Calculated properties

1. ZnF₂(110) with a single ZnF₂ unit added, reaction ZnBr2* → ZnBr2(g) at the added Zn atom (originally bonded to 5 F), A = 1.65 nm² per surface cell: rev-vdW-DF2//r²SCAN+rVV10 (remark: not checked against measurements) ΔE_des of the etch product 1.29 eV
2. ordered Hf₀.₅Zr₀.₅O₂ (space group Pc), Sc_Hf-Al_Hf associate, polar orthorhombic phase, Hf and Zr in alternate (001) planes, charge -1, spin 1/2, about C1 symmetry, nucleus: Zr with 7 O at 2.02 to 2.33 Å, 2.33 Å from the atom with the most spin: DD-PBE0 on HSE06 geometries (remark: this charge is never the stable one; the isotropic part is numerically unsure by about 3 MHz; the isotropic part lacks core polarization) isotropic component of the ⁹¹Zr hyperfine tensor 4.05 MHz
3. reaction Ti(CH3CH(CH3)O)4* → Ti(CH3CH(CH3)O)3* + CH3CH(CH3)O* on Si-terminated C54-TiSi2(111) precovered with 2.8 CH3CH(CH3)O per nm², lateral cell area: 1.82 nm²: r²SCAN+rVV10//rev-vdW-DF2 (remark: the same calculation in rev-vdW-DF2 missed its lab check on clean surfaces' barriers; the surface itself rearranges; the search may have missed a lower arrangement of the layer; it binds differently on the clean surface) change in transition-state energy from the clean surface, with both energies relative to the gas 0.84 eV
4. the reaction MoCp2Cl2* → Mo(cyclo[CCHCHCHCH])CpCl2* + H* on Mo(110) precovered with 6.8 Cl per nm², 1.75 nm² cell: rev-vdW-DF2 (remark: this method missed its lab check on clean surfaces' barriers; any barrier to entering the layer is left out) apparent activation barrier, referenced to the gas-phase reactant -0.75 eV
5. Mo–N bond cleavage in MoO₂(OH)-NHMoO₂OH (a cluster model of an oxidized molybdenum nitride surface) by H₃PO₄ in aqueous solution, 3 additional explicit water molecules, 1 M etchant, pathway in which the metal first binds the incoming group: LC-ωPBE-D3(BJ)/SMD//B3LYP-D4 (remark: this method missed its lab check; rough, as its top isn't a saddle; the metal has fewer neighbors than in many solids, so may react far more easily than its film; the metal may hold too few waters; ωB97M-V's barriers on metals are below measured ones; forms with a further bridge, which can be much lower, were left out) overall free-energy barrier ΔG‡ (25 °C, largest climb from the reactants or any earlier minimum) 23.1 kJ/mol, base-10 logarithm of the per-bond Eyring rate in s⁻¹ at 25 °C and an etchant concentration of 1 mol L⁻¹ 8.8
6. amorphous LaAlO3, reaction Al-O + H2S → Al-SH + H-O of one molecule with one Al-O bond, at one 1.78 Å bond picked as typical, with the attacked Al bonded to 4 O, and the leaving O to 2 Al and 2 La at angles of 95°, 100° and 135° to the bond: r²SCAN+rVV10 (remark: this method missed its lab check on reaction energies; a learned potential made the glass; other bonds change too; the search is unsure in glasses with a metal; the molecule falls apart with no barrier; includes a lasting rearrangement of the glass) ΔG of reaction at 25 °C, 1 bar per gas 3.22 eV, ΔG of reaction at 400 °C, 1 bar per gas 3.87 eV, ΔG of reaction at 900 °C, 1 bar per gas 4.70 eV
7. splitting of the silicon model compound SiF₃-SiH(SiH₃)₂ at the Si-Si bond by the F⁻ anion in water, plus 3 explicit H2O, etchant conc. 1 M, proceeding associatively: r²SCAN-D4/SMD//B3LYP-D4 (remark: this method missed its lab check; in ωB97M-V/SMD it lies below a neighboring minimum, so is no barrier from that side) Gibbs energy ΔG of the 2-fold H-transfer transition state TS4 referenced to the separate reactants at 25 °C -7.6 kJ/mol
8. amorphous Ga-Zn-O with Ga:Zn = 5:1, O atom (neighbours Ga at 1.88 Å (which has 5 O), Ga at 1.88 Å (4 O), Ga at 1.97 Å (5 O)), quenched sample no. 1, free of defects, convolved with a 1 eV broadening function, energies calibrated on the observed peak of ZnO: r²SCAN with half a core hole (remark: not checked against measurements; a learned potential made the glass) peak absorption cross section at the oxygen K edge (1st peak out of 3) 1.42 Mb, σ_abs at O K-edge peak 2 of 3 1.26 Mb, O K-edge XANES peak cross-section (peak 3 of 3) 0.67 Mb
9. NbAs (space group I41md), free-standing 1.13 nm thick (112) film, 10 atomic layers, unlike faces with the top one Nb-terminated, with 3.2 O atoms/nm² adsorbed in an ordered layer on the top face: r²SCAN (remark: this method missed its lab check on elements' work functions; magnetic here, unlike the bulk, perhaps spuriously) mean work function φ (upper and lower surfaces) 4.58 eV
10. HBr/m-ZrO₂(1̄11) at a coverage of 10.5 HBr per nm², starting from the clean surface, A = 1.33 nm² per surface cell: r²SCAN+rVV10 (remark: a rebuilt layer, which a real surface needn't reach; from a provisional projection) back-bond strength as mean ICOHP before modification, O–Zr bonds that stay intact at surface O bonding to 1 added H -3.96 eV, final-state average ICOHP of the unbroken back bonds to Zr of surface O atoms having 1 added H neighbors -2.92 eV
11. amorphous-phase In₂O₃, O atom (bonded to 3 In; 3.96 Å from the defect) at interstitial H (charge -1; as H on metal; nearest metals In at 1.9 Å, In at 2.7 Å, In at 2.9 Å, In at 3.1 Å and In at 3.2 Å): LAK on r²SCAN geometries (remark: such values missed their lab check; a learned potential made the glass; usually not the lowest form at this charge) electric quadrupole coupling constant C_Q of the O-17 nucleus 4.43 MHz
12. extra Mo atom in borophosphosilicate glass with 3 B and 2 P per 14 Si, charge state 0, averaged over cells: r²SCAN (remark: the glass is a bond-switching model) Bader charge of Mo at the migration saddle point 1.72 e, M_tot at the migration TS 0.0 μB, minimum Mo–neighbour separation at the saddle point of the migration path 1.67 Å, strain energy of the glass at the transition state of migration 11.80 eV
13. amorphous In-Ga-Zn oxide (In:Ga:Zn = 5:1:6), O atom (neighbours Zn at 1.95 Å (which has 4 O), Zn at 1.97 Å (4 O), Zn at 1.97 Å (4 O), Zn at 2.13 Å (4 O); 2.77 Å from the defect) at interstitial H (charge -1; as H on metal; nearest metals Zn at 1.7 Å, Zn at 1.8 Å, Zn at 2.9 Å, Zn at 2.9 Å and In at 3.1 Å): r²SCAN ΔSCF (remark: not checked against measurements; a learned potential made the glass; usually not the lowest form at this charge; without the cell's charged background, about 0.2 eV higher per unit of positive charge) O 1s binding energy relative to the average for oxygen in the defect-free film 0.02 eV
14. Ge(111) with a monolayer of H (one on each outermost Ge atom), etch step (*Ge)SiBr3 → *GeBr + SiBr2(g) (SiBr2 leaving), 1.25 nm² slab model: transition-state theory on rev-vdW-DF2//r²SCAN+rVV10 (remark: r2SCAN+rVV10 missed its lab check on barriers; the products lie above the transition state; the saddle may be that of another motion) log₁₀[k(25 °C)/s⁻¹] for the barrier-crossing step -10.9, log₁₀[k(250 °C)/s⁻¹] for the barrier-crossing step -0.4, log₁₀[k(600 °C)/s⁻¹] for the barrier-crossing step 5.2
15. amorphous In-Ga-O with In:Ga = 2:1, O atom (bonded to 3 In and 1 Ga at 1.82 to 2.40 Å), pristine, quenched model 3: r²SCAN (remark: such values missed their lab check; a learned potential made the glass) electric quadrupole coupling constant C_Q of the O-17 nucleus -1.44 MHz, asymmetry parameter of the nuclear quadrupole interaction 0.76
16. alpha-Al2O3 (space group R-3c), F on O's site next to Ge on Al's site, charge +1, spin 1/2, about C1 symmetry, nucleus: Al with 6 O at 1.86 to 1.97 Å, 3.55 Å from the atom with the most spin: HSE (remark: this charge is never the stable one) e²qQ/h of ²⁷Al 2.08 MHz, nuclear quadrupole coupling asymmetry η 0.60, net spin within the atom's Voronoi cell 0.003 electrons, atomic s spin population ρ_s (PAW sphere) 0.001 electrons, local p-channel spin population (PAW-sphere projection) 0.001 electrons, d-orbital spin population in the atom's PAW sphere 0.001 electrons
17. monoclinic HfO₂(001) hydroxylated to 7.6 bridging OH/nm², reaction O-H* + (O)2Zr(C5H5)(NMe2)* → (O)3Zr(C5H5)* + HNMe2 (later ligand exchange; following O-H* + ZrCp(NMe2)3 → O-Zr(C5H5)(NMe2)2* + HNMe2 and then O-H* + O-Zr(C5H5)(NMe2)2* → (O)2Zr(C5H5)(NMe2)* + HNMe2; the grafted Zr is bonded to three O of the surface), lateral cell size 1.06 nm²: transition-state theory on r²SCAN+rVV10 (remark: this method missed its lab check on barriers; a higher saddle may lie on the way; the products lie above the transition state) common logarithm of the barrier-crossing rate coefficient in s⁻¹ at 100 °C 2.9, common logarithm of the barrier-crossing rate coefficient in s⁻¹ at 200 °C 5.2, common logarithm of the barrier-crossing rate coefficient in s⁻¹ at 300 °C 6.6, common logarithm of the barrier-crossing rate coefficient in s⁻¹ at 400 °C 7.7
18. exchange reaction TiHI₃(g) + AlH₃(g) → TiH₂I₂(g) + AlH₂I(g): collision-limit rate theory on r²SCAN-D4//ωB97X-D3(BJ) (remark: not checked against measurements; no saddle was found, and the real rate may be far lower; the pair may be trapped as a complex) log10 k_∞ at 100 °C (upper limit, k_∞ in cm³ molecule⁻¹ s⁻¹) -14.8, log10 k_∞ at 200 °C (upper limit, k_∞ in cm³ molecule⁻¹ s⁻¹) -13.2, log10 k_∞ at 300 °C (upper limit, k_∞ in cm³ molecule⁻¹ s⁻¹) -12.2, log10 k_∞ at 400 °C (upper limit, k_∞ in cm³ molecule⁻¹ s⁻¹) -11.5
19. amorphous In-Zn-O with In:Zn = 1:3, O atom (bonded to 1 In and 3 Zn; 2.56 Å from the defect) at an O vacancy with one H 2.2 Å away (charge -1; as H on metal; the missing O was bonded to 1 In and 3 Zn; the metals nearest to the vacant site are Zn at 1.6 Å, In at 1.9 Å, Zn at 2.1 Å, Zn at 2.2 Å and Zn at 3.2 Å): LAK on r²SCAN geometries (remark: such values missed their lab check; a learned potential made the glass; the structure isn't a minimum in HSE06; it may ionize in a larger cell; metals trap two of the electrons, and in HSE06 such forms are almost never as stable as charge +1; the sign means little, as η is near 1) electric quadrupole coupling constant C_Q of the O-17 nucleus 1.76 MHz
20. α-quartz SiO₂ (space group P3₂21), Ge_Si-C_Si associate, total spin moment of 1 μB in the +1 charge state and 0 μB in the 0 charge state: HISS (remark: such values missed their lab check) E_rel (q = 0, from the q = +1 geometry) 3.13 eV
21. TaCl₄(Me-amd) + e⁻ → TaCl₄ + Me-amd⁻ (gas-phase DEA), Me-amd: N,N'-dimethylacetamidinato: ωB97M-V//ωB97X-D3(BJ) (remark: not checked against measurements) thermodynamic energy threshold E_thr at 0 K 2.32 eV
22. gaseous Zr(NCO)(OMe)3, name: (isocyanato)trimethoxozirconium: G0W0@ωB97X-D3(BJ)//ωB97X-D3(BJ) (remark: not checked against measurements) ionization energy of occupied level 1, counted from the highest, degenerate levels grouped 10.3 eV, ionization energy of occupied level 2, counted from the highest, degenerate levels grouped 10.5 eV, ionization energy of occupied level 3, counted from the highest, degenerate levels grouped 11.0 eV, ionization energy of occupied level 4, counted from the highest, degenerate levels grouped 11.6 eV, ionization energy of occupied level 5, counted from the highest, degenerate levels grouped 15.0 eV, ionization energy of occupied level 6, counted from the highest, degenerate levels grouped 15.3 eV
23. gaseous Ti(GeH3)(NMe2)3, name: tris(dimethylamido)(germyl)titanium: ωB97X-D3(BJ) Hirshfeld partial charge on titanium 0.41 e, Hirshfeld charge on the germyl ligand -0.23 e, Hirshfeld partial charge on each N(CH3)2 ligand -0.06 e
24. Ru(0001), with a full layer of H in fcc hollows, N atom (in a molecule with no bond to the surface; bonded to 2 N) of intact adsorbed benzotriazole, coverage 0.99 per nm²: RPBE ΔSCF on r²SCAN+rVV10 geometries (remark: its lab check passed, but had no case like this; a charge-transfer final state, so the main line may lie higher) BE(N 1s) relative to the Fermi edge with single-line experimental calibration 399.54 eV
25. the gas-phase abstraction W(CH3)6 + OH → W(CH2)(CH3)5 + H2O: ωB97X-D3(BJ) first reactant's reacting C–H bond length 1.10 Å, Mayer bond order (MBO) of the reactive C–H bond in the first reactant 0.94, Hirshfeld stockholder charge of the first reactant's tungsten atom 0.64 e, Hirshfeld partial charge on C at the reaction center of the first reactant -0.24 e
26. reaction SiH3N(CH3)2* → N(CH3)2* + SiH3* on Ru/Si-terminated CsCl-type RuSi(110) precovered with 12.3 F per nm², lateral cell area: 0.97 nm²: harmonic transition-state theory on RPBE//rev-vdW-DF2 (remark: the surface itself rearranges; the layer rearranges into a lower form than its reference; an adsorbed state may be short-lived; it may split as it lands; the layer has a lower arrangement that the search missed; counts from the reactant's rearranged layer; the top may be too high, as its layer is in a higher form than the reactant's; may include a further rebuilding of the surface; only an estimate, as no saddle converged; may be too fast, as any rise to the separated fragments isn't counted) log10 k_fwd (s⁻¹) at 200 °C -60.6, log10 k_fwd (s⁻¹) at 300 °C -48.0, log10 k_fwd (s⁻¹) at 400 °C -39.1
27. 2H-WSe₂, Re_W, total spin moment of 0 μB in the +1 charge state and 1 μB in the 0 charge state: r²SCAN (remark: from an extrapolated curve; such barriers missed their lab check, and real ones can be far lower) classical electron capture barrier at charge +1 from the configuration coordinate diagram 0.00 eV, Marcus-theory energy barrier to electron capture, initial charge +1 0.00 eV, classical hole capture barrier at charge 0 from the configuration coordinate diagram 0.57 eV, hole capture barrier from Marcus theory (initial charge state 0) 0.79 eV
28. In-Ga-Zn oxide (amorphous, 1:4:1 metal atomic ratio), O atom (bonded to 3 Ga; 2.68 Å from the defect) (the higher in coupling of 2 such) at an O vacancy holding one H (charge +1; as H on metal; the missing O was bonded to 1 In and 2 Ga; nearest metals Ga at 1.8 Å, Ga at 1.9 Å, In at 2.4 Å, Ga at 3.2 Å and Ga at 3.5 Å): r²SCAN (remark: such values missed their lab check; a learned potential made the glass) electric quadrupole coupling constant C_Q of the O-17 nucleus 6.06 MHz, asymmetry parameter of the nuclear quadrupole interaction 0.11
29. cleavage of the Zr–O bond of the zirconium silicate cluster model Zr(OSiH₃)₂(OH)-OSiH₃ by OH⁻ in water, hydrolysis in 1 M etchant with 3 extra explicit solvent waters: ωB97M-V/SMD//B3LYP-D4 (remark: this method missed its lab check; includes the metal's uptake of water; the metal may hold too few waters; forms with a further bridge, which can be much lower, were left out) ΔG of the reactant complex vs. separated reactants (25 °C) -68.7 kJ/mol, Gibbs energy ΔG of the post-reactive complex relative to the reactants at infinite separation (25 °C) -42.2 kJ/mol
30. amorphous Ga-Zn-O with Ga:Zn = 2:1, O atom (of those within 4 Å) whose 1s level changes most at an O vacancy holding one H (charge -1; with two electrons trapped on metals): LAK on r²SCAN geometries (remark: such values missed their lab check; a learned potential made the glass; some sites may ionize in a larger cell; some sites include a lasting rearrangement of the glass) mean magnitude of the ¹⁷O quadrupolar coupling constant C_Q over 26 sites 4.56 MHz, lowest absolute value of C_Q(¹⁷O) across 26 sites 2.19 MHz, upper end of the range of ¹⁷O C_Q magnitudes across 26 sites 5.77 MHz, 1σ width of the distribution of oxygen-17 quadrupolar coupling (C_Q) magnitudes over 26 sites 0.95 MHz, mean absolute nuclear quadrupole coupling constant C_Q of oxygen-17 across the 11 sites bonded to 2 gallium and 1 zinc neighbours 4.88 MHz, mean absolute nuclear quadrupole coupling constant C_Q of oxygen-17 across the 3 sites bonded to 2 gallium and 2 zinc neighbours 3.11 MHz
31. gas-phase dissociative ionization e⁻ + MgCp(SiH3) → Mg(SiH3)⁺ + Cp + 2 e⁻: CCSD(T)//ωB97X-D3(BJ) (remark: not checked against measurements) thermodynamic energy threshold E_thr at 0 K 10.20 eV
32. shorted PbTiO₃-based FeCAP (P4mm phase, (001) orientation) with Pt(001) electrodes, N = 17 cation planes, PbO-terminated, fcc Pt with the film's in-plane lattice constant, sharp-interface single-domain model, Ba on all terminal cation sites of the top interface, P oriented from the bottom interface toward the top: RPBE on r²SCAN+rVV10 geometries (remark: not checked against measurements; carriers spilled into the film in r2SCAN+rVV10, so barriers and fields reflect a pinned band edge, not the interface) change in electron barrier height at the top interface relative to the stoichiometric interface -0.87 eV